At the GGA-PBE level, rhombohedral Al$_2$As$_5$Ga$_5$P$_2$ in R3m, no. 160 shows a calculated band gap of 0.7 eV.
At the GGA-PBE level, rhombohedral As$_2$Ga$_5$Sb$_3$ in R3m, no. 160 shows a volume of 27 Å³/atom.
According to GGA-PBEsol, cubic AuSn$_2$ in Fm$\bar{3}$m, no. 225 (on the lattice of IrSn2) has a density of states within about 0.2 eV of the Fermi level of 0.473 states/eV per atom and a mean Fermi velocity of 9.811 10⁵ m/s.
At the rev-vdW-DF2 level, trigonal MoS$_3$Se$_3$Sn$_2$ in P3m1, no. 156 shows a volume of 23 Å³/atom.